Calculated properties

When Mg3P (Pm-3m) is calculated with LDA, the near-Fermi-level density of states (DOS, window half-width ≈ 0.2 eV) is 0.375 states/eV per atom, the Voigt–Reuss–Hill shear modulus is 18.98 GPa, the Young's modulus E in the Hill approximation is 51.11 GPa, the elastic stiffness c11 is 71.40 GPa, the elastic stiffness c12 is 47.40 GPa and the elastic stiffness c44 is 25.81 GPa.
When CsCl-type CoSi (Pm-3m) is calculated with r2SCAN, the near-Fermi-level density of states (DOS, window half-width ≈ 0.2 eV) is 0.334 states/eV per atom, the average Fermi velocity is 3.455 10⁵ m/s, the near-E_F spin polarization is -45.16 % and the largest local magnetic moment (spin contribution) is 0.953 Bohr magnetons.